Simulation summary

## Na3FeS3O12 in #148
HSE06 results
calculated smallest direct gap: 3.52 eV

## thallium neodymium holmium sulfide Tl3Nd2HoS6 in #12
HSE06 results
remark: 4f levels left out
calculated smallest direct gap: 2.64 eV
calculated band gap with SOC: 2.13 eV
calculated lowest direct energy gap with spin–orbit effects: 2.47 eV

## potassium sodium erbium bromide K2NaErBr6 in #14
HSE06 results
remark: 4f levels left out
calculated smallest direct gap: 5.94 eV

## thallium plutonium titanium selenide Tl3Pu2TiSe6 in #12
r2SCAN+rVV10 results
calculated smallest direct gap: 0.57 eV

## sodium indium osmium oxide Na3In3OsO8 in #166
HSE06 results
calculated smallest direct gap: 1.32 eV

## InRb6P3S14 in #15
r2SCAN+rVV10 results
calculated smallest direct gap: 2.40 eV

## elemental phosphorus in #12
GW (G0W0@r2SCAN) results
calculated smallest direct gap: 4.54 eV
quasiparticle renormalization factor Z at the VBM: 0.77
CBM quasiparticle weight Z: 0.79
measured: P (black phosphorus, Cmce): band gap = 0.3 eV (direct)

## thorium neptunium nitride Th3NpN6 in #148
HSE06 results
calculated smallest direct gap: 2.69 eV